First-principles data

* tetragonal ZrIrGa5 (P4/mmm, tetragonal), point defect Ge_Ga (12-fold site), 1/20 substitution: DFT-HSE06 energy of substitution 0.6 eV
* trigonal ZrTaC2 (P3m1, trigonal), point defect Sc_Ta (site 2 of 3), 1/9 substitution: DFT-r2SCAN energy of substitution -0.6 eV
* monoclinic CsKO2 (C2/c, monoclinic), point defect Sr_K, 1/8 substitution: DFT (LDA) (remark: doubtful: it includes the strain energy of another functional's geometry) energy of substitution -0.2 eV
* Ag2O3 (Fdd2), Bi substituting for Ag, 1 in 12: SOGGA (remark: doubtful: it includes the strain energy of another functional's geometry) energy of substitution -2.6 eV
* 15R-ZnS, point defect Bi_Zn (site 4 of 5), 1/15 substitution: vdW-DF2 (remark: doubtful: it includes the strain energy of another functional's geometry) energy of substitution 3.1 eV
* In2Ga5P7 (Cm), Cd substituting for In (site 2 of 2), 1 in 4: DFT-PBEsol (remark: doubtful: it relaxed to a cell whose proportions differ from the given one's by over 8%) energy of substitution 0.8 eV
* tetragonal U2N2Te (I4/mmm, tetragonal), point defect S_N, 1/10 substitution: DFT-PBEsol (remark: doubtful) energy of substitution 2.4 eV
* stannite Cu2CdSnTe4, point defect Mn_Cd, 1/4 substitution: DFT-HSE06 (remark: doubtful: it includes the strain energy of another functional's geometry) energy of substitution -0.2 eV
* Ba3SiO5 (P-43m), Bi substituting for Si, 1 in 4: OFR2 (remark: doubtful: it includes the strain energy of another functional's geometry) energy of substitution 7.4 eV
* FeAl6 (Cmcm), Ge substituting for Al (site 2 of 3), 1 in 24: DFT-PBEsol energy of substitution 0.5 eV
* orthorhombic Ca3SiO (Imma, orthorhombic), point defect Te_Si, 1/6 substitution: DFT-HSE06 energy of substitution -0.2 eV
* D022 TaAl3 (I4/mmm), Li substituting for Al (site 1 of 2), 1 in 27: rev-vdW-DF2 (remark: doubtful: it includes the strain energy of another functional's geometry) energy of substitution 0.6 eV
* tetragonal HfPd5Al (P4/mmm, tetragonal), point defect Au_Pd (12-fold site), 1/20 substitution: DFT-PBEsol energy of substitution 0.3 eV
* triclinic Cu2C3S3 (P-1, triclinic), point defect Pd_Cu (site 3 of 3), 1/8 substitution: DFT-r2SCAN energy of substitution 0.1 eV
* hexagonal ScAg3Zn2 (P63/mmc, hexagonal), point defect W_Sc, 1/6 substitution: r²SCAN+SOC (remark: doubtful: it includes the strain energy of another functional's geometry) energy of substitution 3.6 eV
* trigonal Zr6AlTe2 (P31m, trigonal), point defect Se_Te, 1/6 substitution: DFT-r2SCAN energy of substitution -0.5 eV